Computed values

Task: estimate the SOGGA11 result for a neutral Cr vacancy (VCr) in cubic Cr3Co (space group Pm-3n, No. 223) (Cr-rich case, periodic cell with 32 atoms) (remark: doubtful: it includes the strain energy of another functional's geometry).
Answer: E_form 1.62 eV

Task: estimate the HSE12s result for the orthorhombic BaNCOI (001) surface (space group Pnma, No. 62) (11.8 Å thin film).
Answer: theoretical band gap 5.00 eV

Q: What does DFT-HSE06 give for a neutral Bi vacancy in Mg4PdBi (space group C2/c) (24-atom cell)?
A: The DOS near EF (about ±0.4 eV) is 0.308 states/eV per atom.

Q: What does PET-OMAD-S (machine-learned potential) give for a neutral Mo-on-Nb antisite defect (MoNb) (next to 6 Mo, 6 Nb and 2 Pt) in monoclinic Nb6Mo5Pt (space group C2/m, No. 12) (24-atom cell, μi = μi(pure element))?
A: The E_form is 0.43 eV.